{"compound": "H₂O₂ on Ir(111) precovered with 0.25 ML O in fcc sites, (2×2) cell", "system": "coverage 0.98 per nm², reacted: split into 2 × OH (on Ir), 1 O-O bond opened", "method": "RPBE", "remark": "not checked against measurements; other products may be lower", "reactive adsorption energy relative to the gas-phase molecule (negative = exothermic) [eV]": -2.27}
{"compound": "atomic O adsorbed on α-cristobalite SiO2(101) with 4.9 Si-H per nm²", "system": "coverage 0.61 per nm², reacted: OH (with H from the surface, on Si)", "method": "HSE06-D3//r²SCAN+rVV10", "remark": "not checked against measurements; other products may be lower", "reactive adsorption energy relative to the gas-phase molecule (negative = exothermic) [eV]": -6.30}
{"compound": "atomic oxygen on an amorphous Al₂O₃ surface with 7.2 OH groups per nm²", "system": "coverage 0.90 per nm², reacted: O2H (with OH from the surface, on Al)", "method": "RPBE-D3//r²SCAN+rVV10", "remark": "not checked against measurements; one small patch, and a learned potential made the glass; the surface is metastable, as it has a lower form; other products may be lower", "reactive adsorption energy relative to the gas-phase molecule (negative = exothermic) [eV]": -1.95}
{"compound": "H₂O₂ adsorbed on the bare (111) facet of Rh", "system": "coverage 1.01 per nm², reacted: split into O (on Rh) and OH2 (on Rh), 1 O-O and 1 O-H bonds opened and 1 O-H bond formed", "method": "r²SCAN+rVV10", "remark": "this method missed its lab check; other products may be lower", "reactive adsorption energy relative to the gas-phase molecule (negative = exothermic) [eV]": -3.96}
{"compound": "ClF₃ on Si(100)-(2×1) with each dimer atom capped by a single F", "system": "coverage 0.85 per nm², reacted: split into Cl (on Si) and 3 × F (on Si), 3 Cl-F bonds opened", "method": "RPBE-D3//r²SCAN+rVV10", "remark": "not checked against measurements; other products may be lower", "reactive adsorption energy relative to the gas-phase molecule (negative = exothermic) [eV]": -10.28}
{"compound": "HCl on fluorinated wurtzite ZnO(101̄0) with 11.9 F/nm²", "system": "coverage 0.75 per nm², reacted: split into Cl (on Zn) and H (on O), 1 Cl-H bond opened", "method": "RPBE-D3//r²SCAN+rVV10", "remark": "not checked against measurements; the surface is metastable, as it has a lower form; other products may be lower", "reactive adsorption energy relative to the gas-phase molecule (negative = exothermic) [eV]": -1.13}
{"compound": "NF₃ adsorbed on amorphous Si₃N₄ with 4.3 NH₂ and 4.3 NH per nm²", "system": "coverage 0.86 per nm², reacted: split into N2 (with N from the surface, unbound), 2 × F (on Si) and HF (with H from the surface, unbound), 3 F-N bonds opened", "method": "r²SCAN+rVV10", "remark": "not checked against measurements; one small patch, and a learned potential made the glass; the surface is metastable, as it has a lower form; other products may be lower", "reactive adsorption energy relative to the gas-phase molecule (negative = exothermic) [eV]": -8.42}
{"compound": "AlMe3 adsorbed on Mo(110), with half a layer of O in threefold hollows (2×1)", "system": "coverage 0.89 per nm², reacted: split into AlC2H6 (on O) and CH3 (on Mo), 1 Al-C bond opened", "method": "rev-vdW-DF2", "remark": "not checked against measurements; counts from the monomer, though the vapour can be largely dimers; other products may be lower", "reactive adsorption energy relative to the gas-phase molecule (negative = exothermic) [eV]": -2.37}
{"compound": "CO₂-adsorbed hydroxylated m-HfO₂ (1̄11) surface, 2.3 bridging and 2.3 terminal OH groups/nm²", "system": "coverage 0.76 per nm², reacted: CHO3 (with OH from the surface, on Hf)", "method": "r²SCAN+rVV10", "remark": "not checked against measurements; other products may be lower", "reactive adsorption energy relative to the gas-phase molecule (negative = exothermic) [eV]": -1.22}
{"compound": "B₂H₆ on p(2×2)-O/Ru(0001), 0.25 ML O in hcp hollows", "system": "coverage 0.99 per nm², reacted: split into B2H5 (on Ru) and H (on Ru), 2 B-H bonds opened", "method": "vdW-DF2", "remark": "not checked against measurements; other products may be lower", "reactive adsorption energy relative to the gas-phase molecule (negative = exothermic) [eV]": -0.18}
{"compound": "XeF₂ adsorbate on the Ti-terminated face of bare TiN(111)", "system": "coverage 1.08 per nm², reacted: split into Xe (on Ti) and 2 × F (on Ti), 2 Xe-F bonds opened", "method": "r²SCAN+rVV10", "remark": "this method missed its lab check; the slab's magnetism is unchecked; the slab's magnetism is probably much exaggerated", "reactive adsorption energy relative to the gas-phase molecule (negative = exothermic) [eV]": -10.04}
{"compound": "XeF₂/amorphous InGaZnO₄ adsorption system with a bare substrate", "system": "coverage 0.86 per nm², reacted: split into Xe (on Zn) and 2 × F (on Ga), 2 Xe-F bonds opened", "method": "rev-vdW-DF2//r²SCAN+rVV10", "remark": "not checked against measurements; one small patch, and a learned potential made the glass; other products may be lower", "reactive adsorption energy relative to the gas-phase molecule (negative = exothermic) [eV]": -2.37}
{"compound": "SiCl4 adsorbed on Ge(100)-(2×1), with one OH and one H on each dimer, and every OH on the same side of the row", "system": "coverage 0.78 per nm², reacted: split into SiOHCl3 (with OH from the surface, unbound) and Cl (on Ge), 1 Si-Cl bond opened", "method": "ωB97M-V//r²SCAN+rVV10", "remark": "not checked against measurements; other products may be lower", "reactive adsorption energy relative to the gas-phase molecule (negative = exothermic) [eV]": -1.56}
{"compound": "O₃/GaN(0001) with NH₂ and NH₃ on the top-layer Ga atoms in a 3:1 ratio", "system": "coverage 0.95 per nm², reacted: split into O (on N) and O2 (unbound), 1 O-O bond opened", "method": "RPBE-D3//r²SCAN+rVV10", "remark": "not checked against measurements; the slab has an unscreened polarization field; other products may be lower", "reactive adsorption energy relative to the gas-phase molecule (negative = exothermic) [eV]": -1.62}
{"compound": "SiI₄ adsorbed on the bare (110) facet of W", "system": "coverage 0.88 per nm², reacted: split into Si (on W) and 4 × I (on W), 4 I-Si bonds opened", "method": "vdW-DF2", "remark": "the same calculation in r2SCAN+rVV10 missed its lab check", "reactive adsorption energy relative to the gas-phase molecule (negative = exothermic) [eV]": -6.29}